First-principles data

## Ag2 Cu7 [C2/m, no. 12], neutral interstitial nitrogen atom (N_i), Ag-rich limit, 27-atom supercell
HSE06 hybrid DFT results
remark: doubtful: it includes the strain energy of another functional's geometry
formation energy: 2.24 eV

## CaZn11 [I41/amd], neutral Zn vacancy (site 3 of 3), 24-atom cell, Ca-rich
DFT-LDA results
remark: doubtful: it includes the strain energy of another functional's geometry
formation energy: 1.43 eV

## Ag2 Au5 Zn5 [C2/m, no. 12], neutral antisite zinc on the gold sublattice (Zn_Au) (next to 2 Ag, 3 Au and 7 Zn), relative to the pure elements, supercell of 36 atoms
r2SCAN+D4 results
formation energy: 0.36 eV

## As1 Cu3 S4 [P-43m, no. 215], neutral interstitial potassium atom (K_i), relative to the pure elements, supercell of 32 atoms
DFT-LDA results
remark: doubtful: it includes the strain energy of another functional's geometry
formation energy: 0.91 eV

## Fe1 Ni7 [I4/mmm, no. 139], neutral vacant nickel site (Va_Ni) (next to 2 Fe and 10 Ni), Fe-rich limit, 32-atom supercell
r2SCAN meta-GGA results
formation energy: 1.63 eV

## Al3 Pt4 Si1 Sr2 [C222, no. 21], neutral antisite silicon on the aluminum sublattice (Si_Al) (4-fold site), relative to the pure elements, supercell of 30 atoms
GGA-PBEsol results
formation energy: 0.09 eV

## As7 Ga1 In7 Sb1 [Cm, no. 8], neutral vacant indium site (Va_In) (site 4 of 5), relative to the pure elements, supercell of 32 atoms
HSE06 hybrid DFT results
remark: doubtful: it includes the strain energy of another functional's geometry
formation energy: 3.96 eV

## Fe2CoNi5 [Pbam], neutral Ni vacancy (site 3 of 3), 32-atom cell, from the pure elements
SevenNet-0 (machine-learned potential) results
formation energy: 1.20 eV

## Ga3 Pt1 Y4 [P1, no. 1], neutral platinum self-interstitial (Pt_i), relative to the pure elements, supercell of 32 atoms
r2SCAN meta-GGA results
formation energy: 0.00 eV

## Co3 Ga1 Ge2 [P6/mmm, no. 191], neutral vacant germanium site (Va_Ge), relative to the pure elements, supercell of 36 atoms
PET-OMat-S (machine-learned potential) results
formation energy: 2.85 eV

## As7 Ga1 In7 P1 [P1, no. 1], neutral vacant indium site (Va_In) (site 2 of 7), relative to the pure elements, supercell of 32 atoms
r2SCAN+rVV10 results
remark: doubtful: it includes the strain energy of another functional's geometry
formation energy: 3.71 eV

## Pd1 Rb2 S1 Se1 [Imm2, no. 44], neutral vacant rubidium site (Va_Rb), relative to the pure elements, supercell of 35 atoms
r2SCAN meta-GGA results
formation energy: 2.56 eV

## Ca2PtGe2 [C2/m], neutral Ca vacancy (11-fold site), 30-atom cell, from the pure elements
PET-OMat-S (machine-learned potential) results
formation energy: 2.73 eV

## Ag3SbSe3 [R-3], neutral Se-on-Sb antisite, 28-atom cell, from the pure elements
HSE06 hybrid DFT results
remark: doubtful: it includes the strain energy of another functional's geometry
formation energy: 2.32 eV

## Ge3 Sb2 Se2 Te4 [Cm, no. 8], neutral antisite tellurium on the germanium sublattice (Te_Ge) (site 2 of 3), relative to the pure elements, supercell of 33 atoms
r2SCAN+rVV10 results
formation energy: 0.72 eV

## Sr2Cu4GaSn3 [P-4m2], neutral Sn vacancy (5-fold site), 30-atom cell, from the pure elements
rev-vdW-DF2 results
remark: doubtful: it includes the strain energy of another functional's geometry
formation energy: 1.48 eV

## Al1 Co7 [Fm-3m, no. 225], neutral interstitial boron atom (B_i), Al-rich limit, 32-atom supercell
SCAN+rVV10 results
remark: doubtful: it includes the strain energy of another functional's geometry
formation energy: 1.57 eV

## As4 Ga8 P1 Sb3 [R3m, no. 160], neutral vacant antimony site (Va_Sb) (site 2 of 3), relative to the pure elements, supercell of 48 atoms
r2SCAN+D3(BJ) results
remark: doubtful: it includes the strain energy of another functional's geometry
formation energy: 2.71 eV

## Ag3 Au12 Zn1 [P4/mmm, no. 123], neutral vacant gold site (Va_Au) (site 1 of 5), relative to the pure elements, supercell of 32 atoms
GGA-PBEsol results
formation energy: 0.86 eV

## silver antimony telluride (AgSbTe2) [P-3m1, no. 164], neutral antisite silver on the antimony sublattice (Ag_Sb) (site 1 of 2), relative to the pure elements, supercell of 36 atoms
HSE06 hybrid DFT results
remark: doubtful: it includes the strain energy of another functional's geometry
formation energy: -1.01 eV

## lithium nitridovanadate (Li7VN4) [P42/nmc, no. 137], neutral vacant vanadium site (Va_V), relative to the pure elements, supercell of 48 atoms
mBEEF results
remark: doubtful: it includes the strain energy of another functional's geometry
formation energy: 11.87 eV

## Se10 Sn4 Ti1 [P-3m1, no. 164], neutral interstitial hydrogen atom (H_i), relative to the pure elements, supercell of 45 atoms
DFT-LDA results
remark: doubtful: it includes the strain energy of another functional's geometry
formation energy: 0.25 eV

## As1 Ba2 Sb1 Zn1 [P21/m, no. 11], neutral vacant barium site (Va_Ba) (3-fold site), relative to the pure elements, supercell of 30 atoms
r2SCAN meta-GGA results
formation energy: 4.94 eV

## C1 Nb1 V1 [C2/m, no. 12], neutral vacant carbon site (Va_C) (next to 4 Nb and 2 V), relative to the pure elements, supercell of 36 atoms
r2SCAN+SOC results
remark: doubtful: it includes the strain energy of another functional's geometry
formation energy: 2.77 eV